Computed values

We ran r2SCAN on a (10-12)-oriented surface of strontium calcium phosphide SrCa2P2 (P-3m1) and found that its surface energy γ is 0.69 J m-2.
When Ca2Ge7O16 (P-4b2) is calculated with r2SCAN, the D_calc is 4.66 g/cm^3, the energy relative to the most stable decomposition products is 2 meV/atom and the E_coh is 5.19 eV atom⁻¹.
When MoTe5O18 (Pc) is calculated with HSE06, the computed band gap with SOC is 3.08 eV.
When YSc5ZrC4Sb2HF (R3m) is calculated with r2SCAN, the atomic volume is 15.6 A^3/atom.
When the hafnium indium boride HfInB (C2/m) is calculated with r2SCAN, the computed energy gap is 0.00 eV.
We ran r2SCAN on ScFeGa5 intermetallic (P4/mmm) and found that its net magnetization is 0.00 μB per atom.
We ran r2SCAN on a (100)-oriented surface of lithium scandium telluride LiScTe2 (Fd-3m) and found that its surface energy γ is 0.34 J m-2.
We ran the study of doping limits (r2SCAN+rVV10, against HSE06's band edges) on Th3ZrNi4Sn4 intermetallic (P-43m) and found that its n-type Fermi-level pinning position below the conduction band edge is -1.31 eV.